Simulation summary

According to DFT-r2SCAN, MgAs2 (No. 98) has a net magnetic moment μ of 0.0 μB per atom.

At the DFT-r2SCAN level, zinc-blende InAs (F-43m) shows a net magnetic moment μ of 0.0 μB per atom.